Computed values

6H-perovskite Ba4Sb2O9 in P6_3/mmc was studied in r2SCAN meta-GGA (remark: has imaginary modes; without LO-TO splitting), where its highest Γ-point phonon frequency equals 763 1/cm.